Calculated properties

When Re2OF8 (space group C2/m) is calculated with r2SCAN with spin–orbit coupling, the valence spin splitting is 0.00 meV, the valence spin splitting coefficient α is 0.00 eV Å, the conduction spin splitting is 0.00 meV and the conduction spin splitting coefficient α is 0.00 eV Å. We ran r2SCAN with spin–orbit coupling on CsRbMgPb (space group Ama2, orthorhombic) and found that its valence spin splitting is 82 meV, its conduction spin splitting is 11 meV and its conduction spin splitting coefficient α is 0.60 eV Å. We ran r2SCAN with spin–orbit coupling on (C4H4N2)(C6H2O2F4) (space group P-1, triclinic) and found that its valence spin splitting is 0.00 meV, its valence spin splitting coefficient α is 0.00 eV Å, its conduction spin splitting is 0.00 meV and its conduction spin splitting coefficient α is 0.00 eV Å. We ran r2SCAN with spin–orbit coupling on CuBeP (space group P4/nmm, tetragonal) and found that its valence spin splitting is 0.00 meV, its valence spin splitting coefficient α is 0.00 eV Å, its conduction spin splitting is 0.00 meV and its conduction spin splitting coefficient α is 0.00 eV Å. When Sr2GeSe4 (space group P21/m, monoclinic) is calculated with r2SCAN with spin–orbit coupling, the valence spin splitting is 0.00 meV, the valence spin splitting coefficient α is 0.00 eV Å, the conduction spin splitting is 0.00 meV and the conduction spin splitting coefficient α is 0.00 eV Å. We ran r2SCAN with spin–orbit coupling on CsPbYBr6 (space group P312, trigonal) and found that its valence spin splitting is 81 meV and its conduction spin splitting is 320 meV. We ran r2SCAN with spin–orbit coupling on Li4RuH6 (space group R-3c, rhombohedral) and found that its valence spin splitting is 0.00 meV, its valence spin splitting coefficient α is 0.00 eV Å, its conduction spin splitting is 0.00 meV and its conduction spin splitting coefficient α is 0.00 eV Å. We ran r2SCAN with spin–orbit coupling on KNa4BiO5 (space group C2/m, monoclinic) and found that its valence spin splitting is 0.00 meV, its valence spin splitting coefficient α is 0.00 eV Å, its conduction spin splitting is 0.00 meV and its conduction spin splitting coefficient α is 0.00 eV Å. When CsKCdBr4 (space group P21/m, monoclinic) is calculated with r2SCAN with spin–orbit coupling, the valence spin splitting is 0.00 meV, the valence spin splitting coefficient α is 0.00 eV Å, the conduction spin splitting is 0.00 meV and the conduction spin splitting coefficient α is 0.00 eV Å. We ran r2SCAN with spin–orbit coupling on SnSiSe3 (space group P21/c, monoclinic) and found that its valence spin splitting is 0.00 meV, its valence spin splitting coefficient α is 0.00 eV Å, its conduction spin splitting is 0.00 meV and its conduction spin splitting coefficient α is 0.00 eV Å. We ran r2SCAN with spin–orbit coupling on C10H7Br5O2 (space group Cc, monoclinic) and found that its valence spin splitting is 4 meV, its valence spin splitting coefficient α is 0.05 eV Å and its conduction spin splitting is 0.00 meV. When Tl3AsO4 (space group P63) is calculated with r2SCAN with spin–orbit coupling, the valence spin splitting is 14 meV, the conduction spin splitting is 0.00 meV and the conduction spin splitting coefficient α is 0.09 eV Å. We ran r2SCAN with spin–orbit coupling on Cs2LiGeCl5 (space group Cmc21) and found that its valence spin splitting is 3 meV and its conduction spin splitting is 0.00 meV. We ran r2SCAN with spin–orbit coupling on NaHgAuS2 (space group Pccm, orthorhombic) and found that its valence spin splitting is 0.00 meV, its valence spin splitting coefficient α is 0.00 eV Å, its conduction spin splitting is 0.00 meV and its conduction spin splitting coefficient α is 0.00 eV Å. When CsNa2Be6(BO3)5 (space group C2, monoclinic) is calculated with r2SCAN with spin–orbit coupling, the valence spin splitting is 0.00 meV and the conduction spin splitting is 0.00 meV. When C36H36N2O3Zn (space group C2) is calculated with r2SCAN with spin–orbit coupling, the valence spin splitting is 0.00 meV and the conduction spin splitting is 0.00 meV.